Computed values

crystal, space group, case, method, calculated band gap [eV]
MnSeTe, -, "2D sheet, double layer, interlayer rotation 180°, Se–Se eclipsed across the interface", rVV10, 0.00
Y2NiRh, Pmma, "(1,1) superlattice", r²SCAN+rVV10, 0.00
CuSbTe2, R-3m, -, hybrid DFT (HSE06), 0.95
Nb2GaC, R3m, -, DFT (r2SCAN), 0.00
SnPbTe2, P-3m1, "(1,1) superlattice", hybrid DFT (HSE06), 0.00
TaZn2Tl, P4/mmm, -, DFT (PBEsol), 0.00
ordered Sn0.5Si0.5O2, Cmmm, -, DD-RSH-CAM, 5.74
ordered HfI2.5Br0.5, Amm2, -, r²SCAN+D3(BJ), 0.00
LaCePt8, P4/mmm, "(1,1) superlattice", hybrid DFT (HSE06), 0.00
HfFeIr2Co2AlGa, Pm, 2 + 2 superlattice, PBEsol+DMFT, 0.00
Sr2CaIn2Sb4, C2/m, -, rMS-RPBEl, 0.00
SrY2Se2S2, P2, 2 + 2 superlattice, WC, 1.20
CoSe, -, "2D sheet, parallel-stacked bilayer with Se in the hollow position", HSEsol, 0.00
AlB2-type LuB2, -, -, HSE12s, 0.00